DFT results

- HfZr2Ti5N4 in Amm2, orthorhombic: PBEsol mean Hf–neighbor distance (3 nearest neighbors) 2.200 Å